DFT results

* cubic Mg2Ge(110)/cubic ZnS(110): r2SCAN+rVV10 interface separation energy 0.710 J m-2, closest atomic contact across the interface 2.40 Å, interface dipole potential -0.463 eV
* fcc Cu(100)/tetragonal XeIF7(001): r2SCAN+rVV10 (remark: this method failed a lab check: work of separation) interface separation energy 1.37 J m-2
* tetragonal ZrO2(001)/tetragonal InGaP2(001) [zincblende (100)]: r2SCAN+rVV10 interface separation energy 0.564 J m-2, closest atomic contact across the interface 1.94 Å, interface dipole potential -0.537 eV
* cubic ZnGa2O4(111)/cuprite Cu2O(111), coincidence cell 2: r2SCAN+rVV10 interface separation energy 1.78 J m-2, closest atomic contact across the interface 1.87 Å, interface dipole potential -0.601 eV
* tetragonal CuBSe2(101)/tetragonal ZrO2(100): r2SCAN+rVV10 interface separation energy 0.808 J m-2, closest atomic contact across the interface 1.94 Å, interface dipole potential 1.04 eV
* tetragonal Bi2O2Se(112)/tetragonal SrWO4(101): r2SCAN+rVV10 interface separation energy 0.790 J m-2, closest atomic contact across the interface 2.45 Å, interface dipole potential 1.11 eV
* rhombohedral Cs2O(10-14)/cubic SiGe(110), coincidence cell 2: r2SCAN+rVV10 interface separation energy 0.864 J m-2, closest atomic contact across the interface 1.60 Å, interface dipole potential -2.83 eV
* cubic ScPd3(100)/rutile RuO2(110): r2SCAN+rVV10 interface separation energy 3.20 J m-2, closest atomic contact across the interface 2.04 Å, ΔΦ (film relative to the substrate) -1.34 eV
* cubic Ho2O3(110)/tetragonal HfO2(100): r2SCAN+rVV10 interface separation energy 3.27 J m-2, closest atomic contact across the interface 2.08 Å, interface dipole potential -1.16 eV
* orthorhombic RuSb2(010)/tetragonal AgAlSe2(101): r2SCAN+rVV10 interface separation energy 0.648 J m-2, closest atomic contact across the interface 2.59 Å, interface dipole potential -0.0939 eV
* trigonal La2O2S(01-11)/monoclinic BiVO4(110), coincidence cell 2: r2SCAN+rVV10 interface separation energy 0.632 J m-2, closest atomic contact across the interface 2.11 Å, interface dipole potential -0.175 eV
* fcc Cu(111)/bcc V(100): r2SCAN+rVV10 interface separation energy 3.37 J m-2, closest atomic contact across the interface 2.39 Å, ΔΦ (film relative to the substrate) 1.18 eV